Computed values

Compound & System & Method & Maximum Cl-W-S angle [°] \\
\hline
gaseous WCl5(SMe2)⁺ & singlet, cation of: pentachloro(dimethyl sulfide)tungsten & ωB97X-D3(BJ) & 178 \\